rev-vdW-DF2 gives atomically adsorbed hydrogen on I-covered NiSi2(111) (Si-terminated, initial I coverage 6.1 per nm²) (A = 1.15 nm²) a minimum adsorbate–surface H–Si distance of 1.50 Å.